{"formula": "tetragonal zircon BiO₄V", "sg": "I4₁/amd", "case": "Al_V defect, on 1 of 6 sublattice sites", "xc": "r2SCAN", "computed widest gap near the Fermi level [eV]": 2.528, "computed gap between filled and empty levels [eV]": 0.000}
{"formula": "MoPdV₂", "case": "thin film exposing the (110) face, thickness ≈ 11 Å", "xc": "r2SCAN", "density of states within about 0.2 eV of the Fermi level [states/eV per atom]": 1.022}
{"formula": "rhombohedral Al₂As₄BIn(112̄0)", "sg": "R3m", "case": "7.9 Å slab", "xc": "HSE06", "ionization energy [eV]": 5.4}
{"formula": "Fe₂O₃", "case": "thin film exposing the (100) face, ~10 Å thick, outermost Fe replaced by Co", "xc": "r2SCAN", "remark": "doubtful: the cell isn't fully relaxed", "work function [eV]": 5.4}
{"formula": "trigonal Co₂MoRh(112̄0)", "sg": "P3m1", "case": "4.0 Å slab", "xc": "SOGGA", "density of states within about 0.2 eV of the Fermi level [states/eV per atom]": 1.404, "spin polarisation near the Fermi level [%]": -43.66, "largest spin moment on one atom [μB]": 1.975}
{"formula": "tetragonal CaInN", "sg": "P4/nmm", "xc": "r2SCAN", "density of states within about 0.4 eV of the Fermi level [states/eV per atom]": 0.098}
{"formula": "tetragonal CuEuGa₃(100)", "sg": "I4mm", "case": "8.4 Å slab", "xc": "PET-OMat-S (machine-learned potential)", "remark": "not the ground state", "surface energy [J/m2]": 0.8}
{"formula": "hcp Ru", "case": "As_Ru defect, on 1 of 36 sublattice sites", "xc": "r2SCAN+SOC", "density of states within about 0.4 eV of the Fermi level [states/eV per atom]": 0.819}